Calculated properties

Within r²SCAN with semicore states, an O atom (bonded to 1 In and 2 Zn at 1.80 to 2.12 Å) in amorphous InGaZnO4 of low density (5.24 g/cm³) (defect-free, quenched sample 6) (remark: such values missed their lab check; a learned potential made the glass; the sign means little, as η is near 1) is found to have a ¹⁷O quadrupolar coupling constant C_Q of 2.62 MHz.
An O atom (neighbours Ga at 1.85 Å (which has 4 O), Ga at 1.99 Å (5 O), In at 2.24 Å (6 O), In at 2.47 Å (6 O); 2.54 Å from the defect) at an O vacancy (charge +2; the missing O was bonded to 1 In and 2 Ga; nearest metals Ga at 2.1 Å, In at 2.4 Å, Ga at 2.5 Å, Ga at 3.2 Å and Ga at 3.4 Å) in a-In–Ga–Zn–O with cation ratio In:Ga:Zn = 1:2:1 was studied in LAK on r²SCAN geometries (remark: such values missed their lab check; a learned potential made the glass), where its ¹⁷O quadrupolar coupling constant C_Q equals 3.64 MHz and its quadrupole asymmetry parameter η equals 0.56.
An O atom (bonded to 1 In, 1 Ga and 1 Zn; 2.72 Å from the defect) at an O vacancy holding one H (charge -1; as H on metal; the missing O was bonded to 1 In and 2 Ga; nearest metals Ga at 1.9 Å, In at 2.0 Å, Ga at 2.7 Å, Zn at 3.1 Å and Zn at 3.3 Å) in a-In–Ga–Zn–O with cation ratio In:Ga:Zn = 2:1:1 was studied in DFT (r2SCAN) (remark: such values missed their lab check; a learned potential made the glass; it may ionize in a larger cell; metals trap two of the electrons, and in HSE06 such forms are almost never as stable as charge +1), where its ¹⁷O quadrupolar coupling constant C_Q equals 5.08 MHz and its quadrupole asymmetry parameter η equals 0.61.
Within DFT (r2SCAN), an O atom (bonded to 4 Zn; 2.49 Å from the defect) at an O vacancy holding two H (charge +2; as one H on metal and a hydroxyl; the missing O was bonded to 1 In and 3 Zn; nearest metals Zn at 2.0 Å, Zn at 2.0 Å, In at 2.1 Å, Zn at 2.4 Å and Zn at 3.6 Å) in a-In–Ga–Zn–O with cation ratio In:Ga:Zn = 1:1:2 (remark: such values missed their lab check; a learned potential made the glass) is found to have a ¹⁷O quadrupolar coupling constant C_Q of 1.71 MHz and a quadrupole asymmetry parameter η of 0.71.
An O atom (bonded to 3 In and 1 Ga at 1.88 to 2.37 Å) in a-In–Ga–Zn–O with cation ratio In:Ga:Zn = 2:3:1 (quenched structure 2, no defects) was studied in HSE06 on r²SCAN geometries (remark: such values missed their lab check; a learned potential made the glass), where its ¹⁷O quadrupolar coupling constant C_Q equals -2.58 MHz.
Within LAK on r²SCAN geometries, an O atom (bonded to 4 Zn at 1.94 to 2.06 Å) in non-crystalline Ga-Zn oxide of metal composition Ga:Zn = 1:5 (quenched structure 1, no defects) (remark: such values missed their lab check; a learned potential made the glass) is found to have a ¹⁷O quadrupolar coupling constant C_Q of -2.61 MHz.
Within LAK on r²SCAN geometries, an O atom (bonded to 3 In and 1 Zn; 2.72 Å from the defect) at an O vacancy holding one H (charge +1; as H on metal; the missing O was bonded to 1 In and 3 Zn; nearest metals Zn at 1.7 Å, In at 2.2 Å, Zn at 2.4 Å, Zn at 2.5 Å and In at 3.3 Å) in non-crystalline In-Zn oxide of metal composition In:Zn = 1:1 (remark: such values missed their lab check; a learned potential made the glass) is found to have a ¹⁷O quadrupolar coupling constant C_Q of -1.93 MHz.
An O atom (bonded to 3 Ga at 1.82 to 1.97 Å) in non-crystalline Ga2O3 (quenched structure 2, no defects) was studied in DFT (r2SCAN) (remark: such values missed their lab check; a learned potential made the glass), where its ¹⁷O quadrupolar coupling constant C_Q equals 6.26 MHz and its quadrupole asymmetry parameter η equals 0.23.